DFT results

formula  space group  case  method  remark  result
C₅H₅Cl₃Ti  P2₁/m, No. 11  at p = 1.5 GPa  HSE06+D3  -  calculated E_g 3.82 eV
Br₃I₃K₂S  Fmm2, No. 42  (001) biaxial strain, ε = +2.4%  r²SCAN+D3(BJ)  doubtful  hole effective mass (harmonic mean over directions) 0.856 mₑ